| compound | space group | case | theory | remark | result | measured |
|---|---|---|---|---|---|---|
| monoclinic Pt3Al4 intermetallic | C2/m | - | WC | - | N(E) within ~0.2 eV of EF 0.387 states/eV per atom | - |
| monoclinic CoNi3Cu2Sn2 intermetallic | Pm | +2.4% biaxial strain in the (010) plane | MACE-MPA-0 (machine-learned potential) | - | mean atomic volume 13.7 Å3/atom | - |
| monoclinic cobalt niobium osmium oxide Co2NbOsO7 | Cc | - | PBE+U | - | enthalpy of formation -1.75 eV/atom | - |
| B4 magnesium selenide | - | - | HSE06 | - | calculated minimum direct band gap 3.655 eV | MgSe (zincblende, F-43m): band gap 4.0 eV |
| monoclinic indium monoselenide | - | +0.75% uniaxial strain along [010] | PET-OMAD-S+D3(BJ) (machine-learned potential) | - | lowest zone-center optical phonon frequency (negative if imaginary) 42.43 cm-1 | - |
| cubic potassium copper oxide K3CuO2 | Pn-3m | at 4 GPa | r²SCAN | doubtful: the gap is so narrow that the bands may be crossed or inverted | calculated band gap Eg 0.05 eV | - |
| tantalum disulfide | - | nanosheet, +4% biaxial strain in its plane | PBEsol | - | lowest zone-center optical phonon frequency (negative if imaginary) 203.4 cm-1 | - |
| hexagonal YLaBr3Cl3 | P-6 | +2.25% biaxial strain in the (0001) plane | PBE | - | unit-cell edge length a 8.032 Å; unit cell dimension c 4.119 Å; calculated density 4.141 g/cc; ⟨dNN⟩ 2.917 Å; d_min(La–first shell) 3.028 Å; longest La bond length in the first coordination shell 3.209 Å | - |
| trigonal silver zinc vanadium fluoride AgZnVF6 | P-31c | - | PBE+U | - | enthalpy of formation -2.51 eV/atom | - |
| trigonal Ga5In3Te3Se5 | P3m1 | +1.6% biaxial strain in the (11-20) plane | PBE+D3(BJ) | - | total energy per atom referenced to zero strain 2.131 meV atom⁻¹; average in-plane stress (tensile positive) 0.826 GPa | - |
| tetragonal ordered Sn0.25Ge0.75 | P-4m2 | - | r2SCAN+rVV10 | - | N(E) within ~0.2 eV of EF 0.039 states/eV per atom | - |
| monoclinic Hg2Cd2Se3Te | Pm | - | revPBE | - | calculated band gap Eg 0.00 eV | - |